We ran transition-state theory on rev-vdW-DF2//r2SCAN+rVV10 on the reaction MoF6 → MoF5* + F* (dissociative adsorption) on Ir(111) clean surface (surface cell area 1.02 nm²) (remark: r2SCAN+rVV10 missed its lab check on barriers; a lower path may exist; other bonds change too) and found that its log10 r (r in s⁻¹ per free site), from the gas phase at 1 Torr and 100 °C is 0.8, its log10 r (r in s⁻¹ per free site), from the gas phase at 1 Torr and 200 °C is 0.8, its log10 r (r in s⁻¹ per free site), from the gas phase at 1 Torr and 300 °C is 0.8, its log10 r (r in s⁻¹ per free site), from the gas phase at 1 Torr and 400 °C is 0.8, its log10[k(100 °C)/s⁻¹], starting from the adsorbed state is 6.1 and its log10[k(200 °C)/s⁻¹], starting from the adsorbed state is 7.3.

When the band of the symmetric Si-Cl stretch of Cl bonded to Si (one mode per cell) at the reacting site after the step SiCl2(g) + Cl* → SiCl3* (at a surface Si atom) on Si(110):Cl (1.3 nm² supercell) is calculated with PBEsol (remark: not checked against measurements; the product may have lower forms; rough, from few k-points), the per-cell infrared absorption intensity summed over x and y in the surface plane is 4.0 km/mol.

When one impact of a neutral 6.8 eV Xe atom on clean Pt(111) surface (incident at 30° from the normal, on a line that passes 0.53 Å from Pt at the top and 0.58 Å from Pt 2.3 Å below the top, slab at 0 K, at the moment of the greatest force on the projectile) is calculated with PBEsol on r2SCAN geometries (remark: not checked against measurements; one trajectory, not a mean), the potential energy referenced to the undisturbed surface and a distant projectile is 3.65 eV.

We ran r²SCAN on the (Ti_Si–C_i) defect complex in 4H-SiC (space group P63mc) (4H polytype, charge 0, Cs symmetry, atom: the defect's C, with 1 C, 1 Si and 1 Ti as neighbours) and found that its largest principal self-force constant with all other atoms frozen is 69.5 eV/Å², its middle eigenvalue of the on-site force-constant matrix with all other atoms held fixed is 21.3 eV/Å² and its self-force constant along the softest principal axis with the rest of the lattice frozen is 8.79 eV/Å².

When interstitial W in tetragonal PbTiO3 (space group P4mm) is calculated with HSE06 (remark: a lower state may be missing; spin-orbit coupling matters here, and is left out; less sure for a partly filled d or f shell; an unsure finite-size correction; the host's gap is unsure; the guest may have taken a host atom's site; this method missed its lab check), the (6+/5+) transition level above the valence band is 1.74 eV and the (6+/5+) transition level below the conduction band is 1.41 eV.

We ran PBE0-D3(BJ)/SMD//B3LYP-D4 on the reaction Si(OH)3-OSi(OH)3 + HF + HCl (aq, Si-O cleavage, SiO2 cluster model) (3 additional explicit water molecules, 1 M preassociated etchant, associative pathway) (remark: this method missed its lab check; in ωB97M-V/SMD it lies below a neighboring minimum, so is no barrier from that side) and found that its G(TS2) − G(separated reactants) for H transfer at 25 °C is 24.8 kJ/mol.

When the reaction O-H* + SiH2I2 → O-SiH2I* + HI at a full inhibitor layer of (dimethylamino)trimethylsilane (bound by SiMe3(NMe2) + H* → SiC3H9* + C2H7N; 0.7 per nm²) on methyl-terminated amorphous SiO2 with residual OH (2.8 Si-CH3 and 1.4 OH per nm²), a model of SiOCH (1.45 nm² surface unit cell) is calculated with r2SCAN+rVV10 (remark: not checked against measurements; one patch of a glass that a learned potential made; the slab may have a lower form), the TS energy relative to separated reactants is 0.81 eV, the energy barrier with respect to the adsorbed state is 1.31 eV, the ΔE‡ shift of the TS level by the inhibitor (inhibited − uninhibited, best site on each) is 0.54 eV, the energy change of reaction from isolated reactants to adsorbed products is -0.13 eV and the net reaction energy with reactants and products at infinite separation is 0.15 eV.

When an O vacancy with added NH near the a-HfO2/a-In2O3 interface (1.3 Å into the a-In2O3 from interface 1) is calculated with HSE06 (remark: one site in one model; a metastable level; the glass itself may hold the carrier; this method missed its lab check), the +1/0 CTL referenced to the VBM of amorphous In2O3 is 1.33 eV.

When the gas-phase reaction Hf(CH3O)(MeCp)2(CH3) + cyclo[NHSiH2NHSiH2] → Hf(cyclo[NSiH2NHSiH2])(CH3O)(MeCp)2 + CH4 (second reactant: a molecular model of a silazane ring of two Si; surface modeled: silicon nitride) is calculated with transition-state theory with Eckart tunneling on PBE0-D3(BJ)//ωB97X-D3(BJ) (remark: not checked against measurements; a structure keeps a stray imaginary mode), the log10 rate constant (cm3 molecule-1 s-1, 100 °C, high-P limit) is -24.2, the log10 rate constant (cm3 molecule-1 s-1, 200 °C, high-P limit) is -22.6, the log10 rate constant (cm3 molecule-1 s-1, 300 °C, high-P limit) is -21.6 and the log10 rate constant (cm3 molecule-1 s-1, 400 °C, high-P limit) is -20.8.

We ran r²SCAN on a Zn atom (bonded to 4 O and 1 H; to 4 O without the defect; 1.93 Å from the defect) at interstitial H (charge -1; as H on metal; nearest metals In at 1.8 Å, Zn at 1.9 Å, In at 2.5 Å, In at 2.8 Å and Zn at 2.8 Å) in amorphous indium zinc oxide with an atomic In:Zn ratio of 1:1 (remark: such values missed their lab check; a learned potential made the glass; usually not the lowest form at this charge) and found that its ⁶⁷Zn quadrupole coupling C_Q (eQV_zz/h) is 15.1 MHz and its EFG asymmetry parameter η is 0.59.

When a Hf atom (in C12H15HfO; bonded to O and 10 C, and to O of the surface) of the adsorbed product of the step O-Hf(MeCp)2(OMe)* + H2O → O-Hf(MeCp)2(OH)* + MeOH (earlier: Hf(MeCp)2Me(OMe) binds at O-H and loses Me as CH4) on OH-terminated m-HfO2(-111) (terminal OH: 2.3 nm⁻², bridging OH: 2.3 nm⁻²) (θ = 0.76 nm⁻²) is calculated with HSE06 ΔSCF on r2SCAN+rVV10 geometries (remark: its lab check passed, but had no case like this; its calibration, in a metal, may not carry over; the product may have lower forms; less sure for a transition metal in a compound), the Hf 4f7/2 core-electron binding energy (CEBE) from the adsorbate-free substrate's vacuum level on a scale anchored to one measured line is 21.20 eV.

We ran RPBE//r2SCAN+rVV10 on the reaction Hf(CH3)3* + F* + Al(CH3)3(g) → Hf(CH3)4* + AlF(CH3)2(g) at a top Hf atom (originally bonded to 6 F) on amorphous HfF4 (1.39 nm² cell) (remark: not checked against measurements; one site of one small amorphous model) and found that its reaction energy for uptake of the ligand is 1.09 eV.

When Pt5ZnP (space group P4/mmm) (at the r2SCAN equilibrium geometry) is calculated with r²SCAN, the specific Sharvin conductance, (001) plane is 0.487 ×10¹⁵ S/m², the specific Sharvin conductance, (100) plane is 0.495 ×10¹⁵ S/m², the specific Sharvin conductance, (110) plane is 0.498 ×10¹⁵ S/m², the specific Sharvin conductance, (101) plane is 0.505 ×10¹⁵ S/m² and the specific Sharvin conductance, (111) plane is 0.507 ×10¹⁵ S/m².

When the HCOO adsorbate on Rh(111) is calculated with r2SCAN+rVV10//rev-vdW-DF2 (remark: the same calculation in rev-vdW-DF2 missed its lab check; the slab's lower magnetic state isn't used), the formation energy taking H2O(g), CH4(g) and H2(g) as reference states is 1.17 eV.

We ran harmonic transition-state theory on rev-vdW-DF2 on the reaction HCl* → Cl* + H* on Si-terminated tetragonal MoSi2(112) precovered with 3.2 Cl per nm² (1.24 nm² surface supercell) (remark: this method missed its lab check on clean surfaces' barriers) and found that its log10 k_fwd (s⁻¹) at 200 °C is 9.6, its log10 k_fwd (s⁻¹) at 300 °C is 10.1, its log10 k_fwd (s⁻¹) at 400 °C is 10.5 and its log10 of the reverse reaction rate per site in s⁻¹ at unit coverages and 300 °C is 0.9.

We ran RPBE//r2SCAN+rVV10 on the reaction O-H* + GaMe3 → O-GaMe2* + CH4 (first ligand exchange) on hydroxylated rutile SnO2 (110) surface with terminal and bridging OH densities of 4.7 and 4.7 nm⁻² respectively (surface cell area 1.29 nm²) (remark: r2SCAN+rVV10 missed its lab check on barriers; a higher saddle may lie on the way; sensitive to the slab's thickness) and found that its activation energy with respect to the adsorbed reactant is 0.65 eV, its transition state energy with respect to the isolated reactants is 0.85 eV, its E_a,rev (from adsorbed products) is 1.89 eV and its energetic span of the reaction path, desorption included (largest rise from any state to a later one) is 0.85 eV.